Simulation summary

PET-OMAD-S (machine-learned potential) predicts that Be3Zn3S5Se in P3m1 has an average volume per atom of 17 Å3/atom. PET-OMAD-S (machine-learned potential) gives Nb5V in C2/m (remark: without LO-TO splitting) a highest-frequency Γ mode without LO–TO splitting of 191 cm^-1.